The (100) surface of beta-RbCrCl3 [C2/m] (12.0 Å film) was studied in GGA-PBEsol (remark: not the ground state), where its ionization potential (IP) equals 3.2 eV.

The (11-20) surface of CdS [R3m] (6.2 Å film) was studied in r2SCAN+D3(BJ), where its ionization potential (IP) equals 6.2 eV. Experiment gives CdS (P63mc) an ionisation energy of 7.21 eV.

Within r2SCAN+D4, the (010) surface plane of orthorhombic Bi2O3 [#60] (d_slab = 10.4 Å) is found to have an ionization potential (IP) of 5.1 eV.

The (100) surface plane of tetragonal Cs2AsF5 [#107] (d_slab = 13.2 Å) was studied in GGA-PBEsol, where its ionization potential (IP) equals 6.2 eV.

The (001) surface of Cs2S [Pnma] (15.4 Å film) was studied in r2SCAN meta-GGA, where its ionization potential (IP) equals 2.8 eV.

Within GGA-PBEsol, the (001) surface plane of orthorhombic LaAuS2 [#51] (d_slab = 11.5 Å) is found to have an ionization potential (IP) of 4.3 eV.

Within r2SCAN meta-GGA, the (101) surface plane of tetragonal Hg2SiS4 [#121] (d_slab = 10.1 Å) is found to have an ionization potential (IP) of 6.4 eV.

The (010) surface of Mg2HgSe3 [Cc] (12.7 Å film) was studied in DFT-LDA, where its ionization potential (IP) equals 6.1 eV.

Within r2SCAN+D3(BJ), an atomically thin sheet of PuBr3-type NdBr3 (1 layer thick) is found to have an ionization potential (IP) of 7.1 eV.

A sheet of PtSe2 [R-3m] (5 layers) was studied in r2SCAN+rVV10, where its ionization potential (IP) equals 5.2 eV.

Within r2SCAN+SOC, the (11-20) surface of CaCuSb [P63/mmc] (6.6 Å film) is found to have an ionization potential (IP) of 4.3 eV.

Within r2SCAN meta-GGA, the (100) surface plane of orthorhombic AgGaS2 [#31] (d_slab = 7.8 Å) is found to have an ionization potential (IP) of 6.0 eV.